Calculated properties

DFT-HSE06 run on one added water molecule (whole or as two hydroxyls) in amorphous InGaZnO4 of low density (4.75 g/cm³), at a site beside a void where it rests at charge 0 as two hydroxyls, with O bonded to Ga at 1.89 Å, Ga at 2.19 Å, and O bonded to Zn at 1.88 Å, In at 2.20 Å (remark: a learned potential made the glass; not checked against measurements, and a related check on crystals missed; one site in one model; includes a lasting rearrangement of the glass) finished: energy of two hydroxyls relative to the intact molecule = -0.30 eV